Computed values

| Formula | Symmetry | Case | Method | Remark | Formation energy [eV] |
|---|---|---|---|---|---|
| GaSb₃Se₂Te₄ | - | neutral Va_Te defect (site 2 of 4) in a sheet, 20-atom cell, from the pure elements | DFT-PBE | - | 0.93 |
| orthorhombic GeO₄Si | Cmmm, No. 65 | neutral Si_Ge defect, under -2.25% of biaxial strain in the (001) plane ({001} on the underlying tetragonal axes), 24-atom cell, from the pure elements | PBEsol+D3(BJ) | doubtful: it includes the strain energy of another functional's geometry | -3.02 |
| Bi2Sb2Se3Te3 | P1 | neutral Te-on-Se antisite (next to 1 Bi and 2 Sb), 30-atom cell, from the pure elements | DFT (LDA) | doubtful: it includes the strain energy of another functional's geometry | 0.20 |
| monoclinic Mo₂Si₁₀W₃ | C2/m, No. 12 | neutral Va_Si defect (next to 1 Mo, 5 Si and 4 W), 30-atom cell, from the pure elements | SCAN | doubtful: it includes the strain energy of another functional's geometry | 3.05 |
| HfMo2 | Fd-3m | neutral Mo-on-Hf antisite, 24-atom cell, Mo-rich | LAK | - | 1.04 |
| monoclinic Ge₂Sb₂Te₅ (GST225) | Cm, No. 8 | neutral Sb_Ge defect (site 1 of 2), 36-atom cell, from the pure elements | DFT-PBE | - | 0.04 |
| trigonal Al₃AsSb₂ | P3m1, No. 156 | neutral Va_Sb defect (site 4 of 4), 36-atom cell, from the pure elements | PET-OMat-S (machine-learned potential) | - | 3.02 |
| monoclinic LaO₈Ta₂Y | C2, No. 5 | neutral Y_Ta defect (site 2 of 2), 24-atom cell, from the pure elements | LAK | doubtful: it includes the strain energy of another functional's geometry | 4.91 |
| trigonal Ge₃SiSn₂ | P3m1, No. 156 | neutral Si_Sn defect (site 1 of 4), 36-atom cell, from the pure elements | AM05 | doubtful: it includes the strain energy of another functional's geometry | -0.14 |
| CdPtF6 | R-3 | neutral Cd vacancy, 32-atom cell, from the pure elements | DFT-r2SCAN | - | 7.01 |
| tetragonal GeHf₂O₈Si | I-4, No. 82 | neutral Va_Hf defect (site 2 of 2), 24-atom cell, from the pure elements | PW91 | doubtful: it includes the strain energy of another functional's geometry | 16.80 |
| Sn2Ge3Si3 | Pm | neutral Ge-on-Si antisite (next to 1 Ge and 3 Sn), 32-atom cell, from the pure elements | LAK | doubtful: it includes the strain energy of another functional's geometry | -0.03 |
| triclinic Ga₅InP₆ | P1, No. 1 | neutral Va_Ga defect (site 4 of 5), 24-atom cell, from the pure elements | DFT-PBEsol | doubtful: it includes the strain energy of another functional's geometry | 4.24 |
| trigonal Be₃CS | P3m1, No. 156 | neutral Oᵢ defect, under -1.2% of biaxial strain in the (0001) plane (on the ordered crystal's own axes), 35-atom cell, from the pure elements | PBE+D3(BJ) | - | -1.47 |
| trigonal GeSi₃Sn₂ | P3m1, No. 156 | neutral Va_Ge defect, 24-atom cell, from the pure elements | PET-OMAD-S (machine-learned potential) | - | 1.29 |
| trigonal As₅GaIn₅Sb | P3m1, No. 156 | neutral Va_In defect (site 1 of 5), 48-atom cell, from the pure elements | SevenNet-l3i5 (machine-learned potential) | - | 1.54 |
| trigonal Ge₆Pb₂Si₃Sn | P31m, No. 157 | neutral Pb_Si defect (next to 3 Ge and 1 Pb), 36-atom cell, from the pure elements | DFT-PBEsol | - | 0.19 |
| orthorhombic LaAlO₃ (lanthanum aluminium oxide) | Imma, No. 74 | neutral Va_O defect (site 2 of 2), 40-atom cell, from the pure elements | SevenNet-0 (machine-learned potential) | - | 7.14 |
| monoclinic AlAs₅Ga₂In₂ | Cm, No. 8 | neutral Va_As defect (next to 3 Ga and 1 In), 30-atom cell, from the pure elements | DFT (LDA) | - | 2.82 |
| AuCu3-type In₃Y | Pm-3m, No. 221 | neutral Va_Y defect, 32-atom cell, In-rich | DFT-PBEsol | doubtful | 0.65 |
| rhombohedral Ga₃InO₆ | R3, No. 146 | neutral Va_Ga defect (site 2 of 3), 40-atom cell, from the pure elements | PET-OMat-S (machine-learned potential) | - | 8.32 |
| orthorhombic P₂S₆Ti | Fdd2, No. 43 | neutral P_S defect (site 2 of 3), 36-atom cell, from the pure elements | PET-OMat-S (machine-learned potential) | - | 1.96 |
| cubic GaN₄Sc₃ | P-43m, No. 215 | neutral Va_Sc defect, 32-atom cell, from the pure elements | SevenNet-l3i5+D3(BJ) (machine-learned potential) | - | 9.33 |
| monoclinic PtSi₄Ti₃ | Pm, No. 6 | neutral Bᵢ defect, 32-atom cell, from the pure elements | SevenNet-l3i5 (machine-learned potential) | - | 1.19 |